orthorhombic Y2Mo3O12 (#60) was studied in DFT (PBEsol), where its mass density equals 3.08 g/cm³ and its formation energy with respect to competing phases equals -16 meV/atom. Measurements on Y2Mo3O12 (tetragonal, P-421m) find a density of 4.79 g/cm³.

Within r²SCAN+rVV10, NiPt2Ag2 (R-3m) (remark: the magnetic order is undecided) is found to have a site magnetic moment (max.) of 1.11 Bohr magnetons, a spontaneous magnetization of 0.00 T, an absolute spin polarisation at the Fermi level of 0.00 % and an energy change from FM to the most stable non-FM ordering of -3 meV per magnetic atom.